DFT results

DD-RSH-CAM gives the point defect Ni_i in 2H-WS2 (space group P63/mmc) a minimum Ni–S interatomic distance in charge state +1 of 2.17 Å and a minimum Ni–S interatomic distance in charge state 0 of 2.12 Å.